formula; symmetry; functional; remark; mixing enthalpy with respect to Pm3̄m Sn₃CdS₄ and Pm3̄m Pb₃CdS₄ [meV/atom]
SnPb2CdS4; P4/mmm; BLYP; doubtful: the cell and its end members may not have kept one structure; 1.773